DFT results

stishovite (silica) / MACE-MPA-0+D3(BJ) (machine-learned potential) / ΔE (vs. Imma phase) 60.13 meV atom⁻¹